O-precovered Ru(0001) (0.25 ML, hcp sites, 2×2), Cl atom (bonded to Si, and to Ru of the surface) of intact adsorbed SiCl2, coverage 0.99 per nm² | RPBE ΔSCF on r²SCAN+rVV10 geometries (remark: not checked against measurements; a bond of the surface opens) | BE(Cl 2p3/2) + Φ(adsorbate-free surface) − BE(Cl 2p3/2, Cl bonded to Si in SiCl2 gas): -2.23 eV